Simulation summary

We ran r²SCAN on an In atom (bonded to 6 O; 3.81 Å from the defect) at interstitial H (charge -1; as a hydroxyl; nearest metals Ga at 2.5 Å, In at 2.6 Å, In at 2.7 Å, Ga at 2.8 Å and In at 3.5 Å) in amorphous In-Ga-O with In:Ga = 2:1 (remark: such values missed their lab check, which had only other elements; a learned potential made the glass; it may ionize in a larger cell; metals trap two of the electrons, and in HSE06 such forms are almost never as stable as charge +1) and found that its ¹¹⁵In NQCC (C_Q) is -198 MHz and its EFG asymmetry parameter η is 0.76.
When an In atom (bonded to 6 O; to 5 O without the defect; 3.02 Å from the defect) at interstitial H (charge -1; as a hydroxyl; nearest metals In at 2.6 Å, In at 3.0 Å, In at 3.0 Å, In at 3.3 Å and In at 3.3 Å) in amorphous In-Zn oxide (In:Zn = 5:1) is calculated with LAK on r2SCAN geometries (remark: such values missed their lab check, which had only other elements; a learned potential made the glass; the structure isn't a minimum in HSE06; it may ionize in a larger cell; metals trap two of the electrons, and in HSE06 such forms are almost never as stable as charge +1; includes a lasting rearrangement of the glass), the ¹¹⁵In NQCC (C_Q) is -244 MHz.
We ran HSE06 on r2SCAN geometries on an In atom (bonded to 5 O; 3.97 Å from the defect) at two interstitial H from a split H2 (charge 0; as one H on metal and a hydroxyl; the metals nearest to either H are Zn at 1.6 Å, Zn at 1.7 Å, In at 2.6 Å, Zn at 2.6 Å and In at 2.6 Å) in amorphous In-Zn-O with In:Zn = 2:1 (remark: such values missed their lab check, which had only other elements; a learned potential made the glass) and found that its ¹¹⁵In NQCC (C_Q) is -70 MHz.